| Crystal | System | Method | Remark | Standard Gibbs energy change at 25 °C [kJ/mol] |
|---|---|---|---|---|
| aqueous conversion of [Sn(H3SiO4)(OH)(H2O)2] (seesaw, singlet, ligand bound by 1 O, protonated at O ×3) to [Sn(H4SiO4)(OH)2(H2O)] (seesaw, singlet, ligand bound by 1 OH, protonated at O ×3 and coordinated O) | balanced by liquid water; ligand, in any protonation state: silicate | r²SCAN-D4/SMD//B3LYP-D4 with no outer waters | not checked against measurements | 14.4 |